DFT results

Crystal  Space group  System  Functional  DOS near EF (about ±0.4 eV) [states/eV per atom]
Ta9Ni2S6  P-62m, No. 189  S-site Se (Se_S) (4-fold site), 8.33% Se  r2SCAN+SOC  0.441